Calculated properties

CsKSnSeS₂ in C2/m, monoclinic | r²SCAN+rVV10 | dE_g/dP: 62.8 meV/GPa | theoretical band gap volume deformation potential: -1.07 eV | theoretical slope of the minimum direct gap vs. ln(V/V_0): -0.16 eV | bulk modulus: 17.0 GPa
Na₃Tm₂ScTe₆ in C2/m, monoclinic | r²SCAN+rVV10 shifted to the HSE06 gap | RI (λ = 589 nm, ⊥ ab plane): 2.72 | refractive index along the b axis at 589 nm: 3.10 | refractive index along the a axis at 589 nm: 3.11